Compound	Space group	System	Method	Remark	Isotropic ¹⁷⁷Hf hyperfine coupling a [MHz]	Axial ¹⁷⁷Hf hyperfine coupling b (A∥ = a + 2b) [MHz]
polar orthorhombic HfO₂	Pca2₁, orthorhombic	complex of a C-on-O substitution and an O vacancy, charge +1, spin 1/2, on the O site with 4 Hf at a mean 2.18 Å and the O site with 4 Hf at a mean 2.18 Å, about C1 symmetry, nucleus: Hf with 6 O at 1.99 to 2.84 Å and 1 C at 2.15 Å, 2.15 Å from the atom with the most spin	HSE	this charge is never the stable one; the electron may be partly the host's own; the isotropic part lacks core polarization	-14.5	-0.72